Calculated properties

Compound & Functional & Remark & Energy change on moving the defect from bulk TiN to the boundary (negative if energetically favourable) [eV] \\
\hline
diffusion of the Ti vacancy along the Σ5 (210)[001] symmetric tilt grain boundary in rock-salt TiN & RPBE & not checked against measurements & -0.31 \\